Computed values

compound & space group & case & method & remark & result \\
\hline
AlNi$_3$Te$_4$ & I$\bar{4}$2m & - & PBEsol & - & formation energy -0.13 eV/atom \\
Ni10Ag2ZnSb3 & P4mm & middle pair & HSE06 & doubtful: it includes the strain energy of another functional's geometry & interaction energy of the pair (negative for attraction) -1.201 eV \\
(100)-oriented NbNaK$_2$O$_4$ surface & I$\bar{4}$ & thickness t = 8.6 Å & HSE12s & doubtful: it includes the strain energy of another functional's geometry & surface energy 0.43 J/m2 \\
V2S & P4/nmm & - & r2SCAN & - & density of states within about 0.2 eV of the Fermi level 0.685 states/eV per atom \\
Al$_9$CuNiPt$_4$ & Cm & neutral aluminum vacancy (site 8 of 9), 45 atoms per supercell & HSEsol & - & density of states within about 0.4 eV of the Fermi level 0.346 states/eV per atom \\
Ag$_3$LaSb$_2$ & P$\bar{3}$m1 & neutral lanthanum on the silver site (6-fold site), 36 atoms per supercell & PBEsol & doubtful & net spin moment of the cell 0.351 μB; largest spin moment on one atom 0.039 μB \\
(010)-oriented Na$_2$CN$_2$ surface & C2/m & thickness t = 14.8 Å & HISS & - & calculated band gap 4.43 eV \\
NiCo$_7$Ti & Imm2 & - & PBEsol & - & density 8.921 g/cm³; mean distance to the nearest neighbour 2.405 Å; lattice constant a 3.491 Å; lattice constant b 7.440 Å; lattice constant c 7.441 Å; mean distance from Ni to its 12 nearest neighbours 2.462 Å \\
(100)-oriented Y$_4$N$_3$ surface & I4/mmm & thickness t = 12.2 Å & SOGGA & doubtful: it includes the strain energy of another functional's geometry & surface energy 1.11 J/m2 \\
Ag2CdSiS4 & Pmn21 & Bi substituting for Si, 1 in 4 & LDA & doubtful: it includes the strain energy of another functional's geometry & substitution energy 2.92 eV \\
(100)-oriented Ga$_2$Ta$_4$N surface & Pbam & thickness t = 10.8 Å & r2SCAN+SOC & - & density of states within about 0.2 eV of the Fermi level 0.572 states/eV per atom \\
CoMo$_5$Ta$_6$ & Immm & - & MACE-MPA-0 (machine-learned potential) & without LO-TO splitting & highest zone-center phonon frequency 235 cm-1 \\